Computed values

| compound | space group | functional | magnetic moment [μB/atom] |
|---|---|---|---|
| NZr | P4/nmm, No. 129 | r2SCAN meta-GGA | 0.00 |